DFT results

ZnIr4La2Ge3 (space group P-4m2) | DFT (r2SCAN) | states at the Fermi level per eV per atom of its element (La 5d) 0.83 | states at the Fermi level per eV per atom of its element (La 4f) 0.11 | states at the Fermi level per eV per atom of its element (Ir 5d) 0.48 | states at the Fermi level per eV per atom of its element (Zn 3d) 0.019 | states at the Fermi level per eV per atom of its element (Ge 4s) 0.048 | states at the Fermi level per eV per atom of its element (Ge 4p) 0.49
Sc3Zn2Al3 (space group Cmcm) | DFT (r2SCAN) | states at the Fermi level per eV per atom of its element (Sc 3d) 0.96 | states at the Fermi level per eV per atom of its element (Zn 3d) 0.017 | states at the Fermi level per eV per atom of its element (Al 3p) 0.25
Mn4MoZr (space group F-43m) | DFT (r2SCAN) | states at the Fermi level per eV per atom of its element (Zr 4d) 0.65 | states at the Fermi level per eV per atom of its element (Mo 4d) 0.82 | states at the Fermi level per eV per atom of its element (Mn 3d) 0.41
AuAg2SbSe4 (space group I-4) | r²SCAN+rVV10 | states at the Fermi level per eV per atom of its element (Ag 4d) 0.013 | states at the Fermi level per eV per atom of its element (Au 5d) 0.028 | states at the Fermi level per eV per atom of its element (Sb 5s) 0.002 | states at the Fermi level per eV per atom of its element (Sb 5p) 0.002 | states at the Fermi level per eV per atom of its element (Se 4p) 0.032